Relaxed structures from a DFT study of Ge on P's site at the In core of the 30° Shockley partial in InP (F-43m)

They can include metastable forms and reference structures, such as a clean host or a free molecule. Learned potentials proposed many of the starting structures, and made any amorphous part.

The defect in the dipole's cell (GeIn288P287, charge +3), relaxed in r2SCAN:
576
Lattice="22.3452 -20.4671 0.9988 21.172 20.4671 -0.9253 0 0 16.707" pbc="T T T"
P 13.007 9.773 -0.395
In 15.434 10.616 -0.278
In 29.908 10.647 -0.337
P 15.464 13.183 -0.27
P 17.896 6.385 -0.219
P 25.143 6.377 -0.171
In 20.311 7.229 -0.179
In 27.536 7.244 -0.226
P 20.283 9.784 -0.21
P 27.511 9.789 -0.247
In 22.694 10.632 -0.2
P 22.695 13.187 -0.178
In 17.886 14.042 -0.196
In 25.101 14.039 -0.206
P 22.81 2.967 -0.079
In 17.97 3.835 -0.14
In 25.202 3.827 -0.093
P 17.948 16.608 -0.126
P 25.125 16.592 -0.134
In 20.379 17.47 -0.09
In 15.864 0.442 0.046
P 13.525 -0.478 0.142
P 27.78 -0.454 0.102
P 20.552 -0.429 0.062
In 22.954 0.417 0.064
In 30.121 0.483 0.08
P 18.301 -3.824 0.21
P 25.574 -3.845 0.227
In 20.707 -2.98 0.184
In 13.549 -3.03 0.291
In 27.988 -3.012 0.279
P 30.522 -7.247 0.409
P 32.966 -3.77 0.407
In 11.175 -6.557 0.477
In 32.942 -6.372 0.5
P 11.226 -4.046 0.488
P 8.739 -7.283 0.616
In 6.344 -3.007 0.727
In 35.423 -3.012 0.768
P 6.387 -0.446 0.86
In 4.054 0.467 0.969
P 35.697 -0.433 1.101
P 42.911 -0.434 1.057
In 40.515 0.434 1.09
P 4.406 2.999 1.227
In 6.861 3.826 1.296
P 6.92 6.382 1.419
In 35.988 3.96 1.453
P 35.979 6.485 1.534
P 9.972 -0.636 1.625
In 9.36 7.189 1.622
In 33.551 0.676 1.656
P 11.894 2.917 1.719
P 33.569 3.163 1.727
In 31.136 7.315 1.744
P 31.133 9.848 1.745
In 11.794 10.644 1.673
P 14.246 6.375 1.772
P 16.655 9.78 1.82
In 26.305 10.637 1.849
In 14.304 3.819 1.853
In 28.78 3.871 1.938
P 21.525 6.378 1.919
P 28.757 6.414 1.864
In 16.669 7.221 1.858
In 23.93 7.23 1.915
P 23.902 9.783 1.888
In 19.072 10.631 1.875
P 19.089 13.192 1.894
P 26.302 13.188 1.87
In 21.505 14.044 1.918
P 19.188 2.975 1.971
P 26.415 2.97 2.007
In 21.594 3.825 1.998
P 21.561 16.603 1.992
In 23.975 17.469 1.978
In 12.243 0.408 2.144
In 21.944 -16.614 2.217
P 16.958 -0.424 2.195
P 24.182 -0.444 2.164
P 31.391 -0.432 2.194
In 19.359 0.428 2.156
In 26.566 0.422 2.17
P 19.526 -17.479 2.251
P 22.006 -14.057 2.316
In 24.426 -13.21 2.331
In 21.998 -6.389 2.346
P 21.932 -3.834 2.278
In 17.106 -2.975 2.304
In 24.341 -2.997 2.299
In 17.225 -13.161 2.371
P 17.206 -10.617 2.412
P 24.446 -10.65 2.37
In 19.619 -9.778 2.367
In 26.868 -9.813 2.422
P 19.586 -7.227 2.357
P 26.86 -7.248 2.399
In 14.755 -6.391 2.442
P 14.711 -3.839 2.406
P 29.247 -3.839 2.393
In 29.281 -6.414 2.479
In 9.959 -3.098 2.469
In 31.672 -3.007 2.453
P 31.725 -10.7 2.571
In 12.375 -9.795 2.558
P 12.357 -7.254 2.602
P 34.16 -7.239 2.614
In 7.531 -6.434 2.712
In 36.596 -6.424 2.804
P 7.556 -3.885 2.766
In 7.819 0.427 2.792
P 36.647 -3.847 2.866
In 39.095 -3.013 2.967
P 2.958 -0.438 3.073
In 0.572 0.438 3.11
P 39.297 -0.447 3.171
In 36.952 0.491 3.195
P 8.135 2.925 3.369
P 37.11 3.026 3.522
In 34.783 7.299 3.645
In 10.593 3.716 3.746
P 10.584 6.3 3.733
In 32.326 3.966 3.834
P 32.366 6.487 3.812
In 13.001 7.198 3.842
P 13.006 9.775 3.78
In 29.92 10.672 3.843
P 27.521 9.804 3.932
In 15.431 10.621 3.895
P 15.457 13.191 3.901
P 15.53 2.968 3.978
P 29.999 3.006 4.03
In 17.954 3.815 4.042
P 17.89 6.371 3.959
P 25.149 6.385 4.007
In 20.304 7.225 3.999
In 27.541 7.256 3.954
P 20.284 9.783 3.967
In 22.696 10.637 3.976
P 22.711 13.196 3.998
In 17.883 14.034 3.982
In 25.12 14.056 3.97
P 25.184 16.616 4.042
P 22.818 2.971 4.098
In 25.207 3.835 4.087
P 17.942 16.599 4.056
In 20.369 17.46 4.089
P 20.595 -0.435 4.236
In 15.666 0.425 4.244
In 22.984 0.422 4.243
P 23.129 -17.475 4.302
In 25.555 -16.615 4.32
P 27.794 -0.456 4.274
In 30.142 0.473 4.259
In 18.36 -16.593 4.35
P 25.626 -14.059 4.423
P 18.397 -14.041 4.449
In 20.813 -13.192 4.41
P 23.212 -7.237 4.441
In 18.381 -6.386 4.448
P 18.322 -3.834 4.385
P 25.574 -3.844 4.403
In 20.722 -2.986 4.361
P 13.225 -0.433 4.369
In 28.053 -13.22 4.498
P 28.086 -10.656 4.522
P 20.817 -10.636 4.453
In 16.007 -9.782 4.513
In 23.234 -9.795 4.454
P 15.976 -7.237 4.512
In 25.63 -6.406 4.476
In 13.476 -2.981 4.472
In 27.99 -3.014 4.459
P 13.601 -10.638 4.611
In 30.514 -9.824 4.64
P 30.524 -7.244 4.586
P 32.969 -3.775 4.59
In 32.945 -6.376 4.681
In 11.111 -6.345 4.663
P 11.056 -3.759 4.681
P 8.732 -7.249 4.795
In 6.43 -2.999 4.895
In 35.425 -3.022 4.955
P 6.728 -0.441 4.984
In 4.284 0.426 5.112
P 42.87 -0.444 5.239
P 35.694 -0.44 5.252
In 40.496 0.442 5.28
P 4.443 2.979 5.392
In 6.884 3.809 5.453
In 35.996 3.955 5.641
P 6.931 6.372 5.581
P 35.982 6.481 5.722
In 33.56 0.676 5.85
In 9.364 7.189 5.79
P 11.843 2.883 5.926
P 33.577 3.16 5.912
In 31.142 7.297 5.915
P 31.134 9.834 5.915
In 11.795 10.645 5.851
In 14.275 3.788 6.04
P 14.232 6.352 5.952
P 28.759 6.407 6.038
In 16.657 7.208 6.032
P 16.65 9.77 5.989
In 26.301 10.634 6.025
P 19.192 2.975 6.145
In 28.788 3.864 6.117
P 21.525 6.379 6.094
In 23.928 7.23 6.091
P 23.898 9.782 6.064
In 19.068 10.625 6.051
P 19.09 13.187 6.069
P 26.295 13.183 6.053
In 21.506 14.043 6.09
In 23.979 17.477 6.138
P 26.421 2.967 6.183
In 21.596 3.827 6.172
P 21.566 16.603 6.163
P 16.974 -0.434 6.293
P 24.192 -0.442 6.35
In 19.367 0.427 6.293
P 19.52 -17.474 6.428
In 21.939 -16.607 6.396
P 31.403 -0.439 6.377
In 26.581 0.42 6.351
P 22.002 -14.052 6.493
In 24.421 -13.2 6.509
P 24.444 -10.643 6.546
In 19.62 -9.778 6.548
P 19.585 -7.226 6.541
In 21.998 -6.389 6.526
P 14.711 -3.85 6.532
P 21.934 -3.834 6.463
In 17.103 -2.983 6.459
In 24.343 -2.996 6.477
In 17.227 -13.161 6.552
P 17.207 -10.617 6.598
In 26.867 -9.81 6.602
P 26.86 -7.246 6.576
In 14.759 -6.399 6.598
P 29.25 -3.841 6.572
In 31.677 -3.015 6.641
In 12.106 0.401 6.564
P 31.727 -10.699 6.745
In 12.372 -9.802 6.69
P 12.358 -7.262 6.689
In 29.283 -6.415 6.658
P 34.161 -7.239 6.794
In 7.523 -6.444 6.903
In 9.925 -3.097 6.91
In 36.597 -6.426 6.983
P 7.525 -3.901 6.988
P 36.65 -3.849 7.048
In 39.098 -3.013 7.15
P 2.993 -0.428 7.164
In 0.602 0.439 7.233
In 7.677 0.443 7.218
P 39.297 -0.447 7.356
In 36.949 0.488 7.368
P 8.089 2.96 7.571
P 9.931 -0.627 7.736
P 37.116 3.021 7.703
In 34.773 7.331 7.822
In 10.56 3.733 7.942
P 10.574 6.312 7.911
In 32.34 3.954 8.031
P 32.369 6.481 7.991
In 12.996 7.198 8.018
P 13.006 9.772 7.955
In 29.907 10.646 8.014
P 17.895 6.386 8.134
In 27.535 7.243 8.13
P 20.281 9.785 8.145
P 27.51 9.789 8.107
In 15.434 10.612 8.067
P 15.466 13.178 8.07
In 25.099 14.04 8.149
P 15.558 2.973 8.152
P 30.008 3.003 8.209
In 17.968 3.835 8.214
P 25.142 6.377 8.182
In 20.309 7.23 8.175
In 22.692 10.633 8.155
P 22.694 13.188 8.178
In 17.887 14.038 8.158
P 17.952 16.603 8.235
P 25.124 16.593 8.222
P 22.81 2.967 8.274
In 25.202 3.827 8.262
In 20.383 17.468 8.264
P 20.553 -0.429 8.415
In 15.862 0.442 8.399
In 22.955 0.417 8.416
P 23.139 -17.475 8.468
In 18.363 -16.594 8.534
In 25.566 -16.617 8.479
In 20.707 -2.98 8.537
P 13.524 -0.479 8.496
P 27.814 -0.453 8.452
In 30.17 0.471 8.452
P 25.631 -14.06 8.588
P 18.4 -14.042 8.628
In 20.815 -13.192 8.591
P 20.82 -10.638 8.631
In 23.236 -9.796 8.634
P 23.215 -7.239 8.618
In 18.368 -6.378 8.626
P 18.3 -3.824 8.563
P 25.577 -3.844 8.579
In 13.549 -3.031 8.645
In 27.991 -3.012 8.636
In 28.061 -13.233 8.665
P 28.088 -10.666 8.696
In 15.993 -9.77 8.691
P 15.958 -7.221 8.693
In 25.631 -6.405 8.653
P 13.576 -10.596 8.787
In 30.514 -9.83 8.817
P 30.523 -7.249 8.764
In 11.174 -6.557 8.831
P 11.225 -4.046 8.842
P 32.972 -3.778 8.774
In 32.944 -6.379 8.863
P 8.738 -7.283 8.968
In 6.342 -3.006 9.082
In 35.432 -3.017 9.14
P 6.386 -0.445 9.214
In 4.052 0.466 9.325
P 35.715 -0.441 9.407
P 42.939 -0.438 9.401
In 40.554 0.438 9.445
P 4.404 2.999 9.581
In 6.859 3.823 9.65
In 35.994 3.961 9.818
P 6.918 6.379 9.772
P 35.981 6.487 9.884
P 9.971 -0.636 9.979
In 9.358 7.183 9.975
In 11.791 10.634 10.027
P 11.893 2.917 10.072
P 33.583 3.15 10.111
P 14.245 6.375 10.125
In 31.138 7.309 10.085
P 31.133 9.843 10.091
In 33.619 0.654 10.188
In 14.303 3.819 10.206
P 28.76 6.407 10.212
In 16.667 7.222 10.211
P 16.652 9.781 10.171
P 23.901 9.783 10.241
In 19.069 10.632 10.23
In 26.304 10.637 10.202
P 26.301 13.188 10.224
P 19.187 2.976 10.324
In 28.788 3.862 10.294
P 21.524 6.379 10.273
In 23.929 7.23 10.269
P 19.086 13.192 10.251
In 21.502 14.045 10.274
In 23.972 17.469 10.334
P 26.42 2.968 10.356
In 21.593 3.826 10.351
P 21.557 16.604 10.351
P 16.957 -0.424 10.548
P 24.187 -0.443 10.511
In 12.242 0.407 10.497
In 19.358 0.428 10.508
In 26.573 0.42 10.512
P 19.535 -17.474 10.604
In 21.951 -16.611 10.569
P 21.933 -3.834 10.63
P 31.411 -0.442 10.572
P 22.009 -14.055 10.67
In 17.227 -13.159 10.727
In 24.428 -13.21 10.684
P 24.445 -10.65 10.723
In 19.62 -9.777 10.72
P 19.587 -7.226 10.709
In 21.998 -6.388 10.699
P 29.243 -3.844 10.748
In 17.106 -2.975 10.656
In 24.342 -2.997 10.651
P 17.207 -10.615 10.765
In 26.866 -9.816 10.775
P 26.856 -7.251 10.752
In 14.755 -6.391 10.795
In 29.277 -6.419 10.834
P 14.711 -3.839 10.759
In 9.959 -3.099 10.823
In 31.671 -3.023 10.824
P 31.722 -10.707 10.925
In 12.375 -9.796 10.912
P 12.357 -7.254 10.955
P 34.157 -7.254 10.972
In 7.53 -6.433 11.064
In 36.597 -6.447 11.148
P 7.556 -3.885 11.12
In 7.816 0.426 11.147
P 36.646 -3.889 11.218
In 39.08 -3.012 11.323
P 2.957 -0.439 11.429
P 39.338 -0.45 11.498
In 0.57 0.436 11.471
In 37 0.502 11.525
P 8.133 2.923 11.724
P 37.138 3.046 11.866
In 34.784 7.298 12.001
In 10.592 3.713 12.1
P 10.583 6.297 12.087
P 13.005 9.77 12.136
In 32.329 3.989 12.202
P 32.36 6.506 12.16
In 13 7.195 12.196
In 29.92 10.671 12.19
P 15.53 2.969 12.332
P 17.888 6.373 12.313
In 27.543 7.254 12.303
P 20.283 9.784 12.322
P 27.523 9.802 12.282
In 15.43 10.618 12.251
In 22.695 10.637 12.331
P 15.454 13.184 12.257
In 17.875 14.039 12.338
In 25.119 14.056 12.324
P 22.818 2.971 12.449
P 30.004 3.002 12.381
In 17.953 3.817 12.395
In 25.208 3.833 12.436
P 25.15 6.383 12.357
In 20.303 7.226 12.353
P 22.709 13.196 12.353
P 17.931 16.603 12.413
P 25.183 16.616 12.397
In 20.358 17.463 12.444
P 27.779 -0.458 12.622
P 20.595 -0.435 12.586
In 15.666 0.425 12.598
In 22.985 0.422 12.59
In 30.128 0.462 12.623
P 23.126 -17.476 12.658
In 18.371 -16.575 12.706
In 25.552 -16.618 12.675
P 18.322 -3.834 12.738
In 20.723 -2.986 12.714
P 13.226 -0.433 12.722
P 25.623 -14.063 12.777
P 18.407 -14.026 12.803
In 20.821 -13.184 12.765
P 20.82 -10.63 12.807
In 23.236 -9.793 12.808
P 23.212 -7.236 12.794
In 18.381 -6.385 12.801
In 25.629 -6.406 12.829
P 25.571 -3.846 12.756
In 13.477 -2.981 12.826
In 27.986 -3.015 12.813
In 28.049 -13.228 12.852
P 28.078 -10.666 12.875
In 16.007 -9.78 12.867
P 30.505 -7.267 12.941
P 15.977 -7.235 12.865
P 32.942 -3.827 12.946
P 13.603 -10.638 12.963
In 30.505 -9.84 12.994
In 32.923 -6.406 13.037
In 11.112 -6.346 13.017
P 11.057 -3.76 13.034
P 8.732 -7.25 13.145
In 6.429 -3 13.25
In 35.392 -3.044 13.29
P 6.724 -0.441 13.34
Ge 35.663 -0.47 13.515
In 4.278 0.424 13.47
P 42.859 -0.442 13.598
In 40.476 0.434 13.642
P 4.44 2.977 13.747
In 6.882 3.807 13.808
P 6.929 6.369 13.936
In 35.986 3.939 13.993
In 33.504 0.704 14.086
P 35.983 6.474 14.073
In 9.362 7.185 14.145
In 11.792 10.639 14.206
P 11.843 2.883 14.28
P 33.552 3.195 14.28
P 14.232 6.352 14.307
In 31.137 7.311 14.265
P 16.648 9.772 14.348
P 31.133 9.846 14.266
In 14.275 3.788 14.395
P 21.526 6.378 14.447
P 28.758 6.41 14.389
In 16.657 7.21 14.387
In 23.931 7.229 14.443
P 23.9 9.781 14.417
In 19.067 10.628 14.405
In 26.303 10.632 14.376
P 19.087 13.19 14.423
P 26.296 13.181 14.405
In 21.503 14.045 14.445
P 19.193 2.975 14.497
P 26.417 2.968 14.534
In 21.598 3.826 14.524
In 28.785 3.865 14.461
P 21.562 16.605 14.516
In 23.976 17.478 14.492
P 16.976 -0.433 14.646
In 19.369 0.427 14.645
P 24.182 -0.443 14.701
P 31.368 -0.417 14.748
In 26.568 0.42 14.698
P 19.518 -17.476 14.784
In 21.934 -16.61 14.752
P 22.003 -14.054 14.848
P 21.932 -3.834 14.816
In 17.105 -2.982 14.813
In 24.341 -2.997 14.831
In 17.224 -13.16 14.906
In 24.42 -13.201 14.863
P 24.443 -10.644 14.9
In 19.62 -9.777 14.902
P 19.585 -7.226 14.895
P 26.857 -7.248 14.93
In 21.998 -6.389 14.88
P 14.712 -3.848 14.885
P 29.246 -3.841 14.925
In 12.107 0.401 14.918
P 17.207 -10.615 14.952
In 12.375 -9.802 15.043
In 26.865 -9.812 14.956
P 12.36 -7.261 15.043
In 14.76 -6.399 14.951
In 29.278 -6.414 15.01
In 31.668 -2.988 14.976
P 31.724 -10.705 15.099
P 34.159 -7.249 15.148
In 7.525 -6.447 15.255
In 36.596 -6.434 15.344
P 7.526 -3.903 15.341
In 9.925 -3.098 15.263
P 36.64 -3.87 15.397
In 39.073 -3.001 15.502
P 2.982 -0.427 15.522
In 0.586 0.436 15.594
In 7.678 0.442 15.572
P 39.253 -0.434 15.717
In 36.875 0.501 15.682
P 8.09 2.96 15.925
P 9.931 -0.627 16.088
P 37.116 3.027 16.066
In 34.776 7.329 16.171
In 10.561 3.734 16.296
P 10.575 6.312 16.266
P 32.36 6.515 16.349
In 32.317 3.996 16.367
In 12.997 7.199 16.373
P 15.559 2.973 16.506
P 29.994 3.018 16.563
P 23.136 -17.477 16.825
In 25.563 -16.618 16.834
In 18.356 -16.591 16.886
P 25.63 -14.061 16.943
In 20.814 -13.191 16.944
P 18.401 -14.04 16.98
In 28.06 -13.233 17.019
P 28.087 -10.665 17.05
P 20.821 -10.637 16.985
In 15.994 -9.769 17.045
In 23.236 -9.796 16.988
P 15.959 -7.22 17.047
P 23.214 -7.239 16.972
In 18.369 -6.377 16.98
In 25.63 -6.405 17.007
P 13.578 -10.597 17.141
In 30.514 -9.829 17.169
